Calculated properties

rebonded SB-stepped Si(001)-2×1 surface (otherwise bare), reaction GeH3* → GeH2* + H* (decomposition of an adsorbed fragment; the group's H moves to a surface Si atom that is two bonds from its site, and its Ge atom bonds to a surface Si atom that is bonded to its site) at two neighbouring rebonded atoms at a step's foot (Si-GeH3 and Si-H), surface cell area 4.73 nm² by transition-state theory on RPBE//r2SCAN+rVV10 (remark: r2SCAN+rVV10 missed its lab check on barriers; a bare dimer is flat rather than buckled in some state; a spin crossing wasn't calculated; its electronic state is in doubt; the steps were kept buckled, though a level form with spins is lower in some methods) => base-10 logarithm of the barrier-crossing rate constant in s⁻¹ at 400 °C 8.9, base-10 logarithm of the barrier-crossing rate constant in s⁻¹ at 600 °C 9.8, base-10 logarithm of the barrier-crossing rate constant in s⁻¹ at 800 °C 10.4, base-10 logarithm of the barrier-crossing rate constant in s⁻¹ at 1000 °C 10.8
ferroelectric orthorhombic HfO₂, strontium substitutional on hafnium complexed with a strontium substitutional on hafnium, charge 0, spin 1, about C1 symmetry, nucleus: O with 2 Hf at 2.02 to 2.07 Å, 1 O at 2.23 Å and 1 Sr at 2.57 Å, 3.14 Å from the atom with the most spin by PBEsol on HSE06 geometries (remark: the electron may be partly the host's own) => isotropic ¹⁷O hyperfine constant A_iso -15.2 MHz, anisotropic ¹⁷O hyperfine coupling constant b (A∥ = a + 2b) -33.9 MHz, ¹⁷O quadrupole coupling constant -6.94 MHz, local spin population from Voronoi analysis 0.443 electrons
H₃O⁺-mediated Si–O bond hydrolysis in SiF₃–OSiH₃ (SiO₂ cluster model) in aqueous solution, 1 extra explicit H2O, etchant concentration 1 mol/L, stepwise via adduct by PBE0-D3(BJ)/SMD//B3LYP-D4 (remark: this method missed its lab check; a structure keeps a stray imaginary mode; with so few waters the separated reactants lie too high, so the etchant seems too reactive) => Gibbs free energy change from the separated reactants to the second intermediate, an adduct, at 25 °C 82.7 kJ mol⁻¹
baddeleyite (ZrO₂), niobium substitutional on zirconium complexed with a carbon substitutional on oxygen, charge -2, spin 1/2, on the O site with 4 Zr at a mean 2.21 Å, about C1 symmetry, nucleus: O with 2 Zr at 2.03 to 2.12 Å and 1 Nb at 2.11 Å, 2.11 Å from the atom with the most spin by HSE06 hybrid DFT => isotropic ¹⁷O hyperfine constant A_iso 3.63 MHz, anisotropic ¹⁷O hyperfine coupling constant b (A∥ = a + 2b) -2.00 MHz, ¹⁷O quadrupole coupling constant -1.16 MHz, asymmetry parameter η 0.75, local spin population from Voronoi analysis 0.028 electrons, integrated s spin density inside the atomic PAW sphere -0.001 electrons